DFT results

## CuAu-ordered Ga0.5Al0.5As (P-4m2, #115), Re at the Ga position, chemically ordered alloy
r2SCAN with HSE06 band edges results
remark: such peaks were too low in GaN
PL peak position for radiative electron capture by the +1 charge state: 1.13 eV